First-principles data

When CaSO4·2H2O gypsum is calculated with r²SCAN, the calculated band gap is 6.5 eV.
When ferroelectric RbH2PO4 in Fdd2 is calculated with DD-r²SCANH with spin-orbit coupling, the calculated band gap is 10.1 eV.